DFT results

reaction Ni(cyclo[CCHCHCHCH])(Cp)* → Ni(Cp)* + cyclo[CCHCHCHCH]* on Al/Ni-terminated NiAl(110) | r2SCAN+rVV10//rev-vdW-DF2 (remark: this method puts whole depositions too far uphill) | reaction energy at infinite separation of the adsorbed species: -0.05 eV
otherwise chlorine-covered silicon (001)-(2×1) surface, reaction H* + H* → H2(g) (recombinative desorption) at the two atoms of one dimer (Si-H and Si-H), 2.36 nm² simulation cell | transition-state theory on HSE06-D3(BJ)//r2SCAN+rVV10 (remark: r2SCAN+rVV10 missed its lab check on barriers) | log₁₀ of the first-order rate constant for barrier crossing at 400 °C, in s⁻¹: -5.8 | log₁₀ of the first-order rate constant for barrier crossing at 600 °C, in s⁻¹: -1.4 | log₁₀ of the first-order rate constant for barrier crossing at 800 °C, in s⁻¹: 1.4 | log₁₀ of the first-order rate constant for barrier crossing at 1000 °C, in s⁻¹: 3.3
interstitial F in loosely packed, low-density amorphous InGaZnO4 (4.75 g/cm³), fluoride when the charge is -1, F bridging Ga, In and In at 2.05, 2.24 and 2.31 Å respectively, Fermi level at the CB minimum, chemical potential set by ½F2 | r2SCAN meta-GGA (remark: a learned potential made the glass; not checked against measurements; one site in one model) | E_f (q = -1): -3.33 eV
amorphous Si2N2O, reaction Si-N + NH3 → Si-NH2 + H-N of one molecule with one Si-N bond, at one 1.75 Å bond picked as typical, with the attacked Si bonded to 4 N, and the leaving N to 3 Si at angles of 90° and 151° to the bond | r2SCAN+rVV10 (remark: a learned potential made the glass; other bonds change too; the highest of 2 saddles; leaves out any barrier to the bond's final parting) | ZPE correction to the barrier measured from the separated reactants (free gas and empty glass): 0.02 eV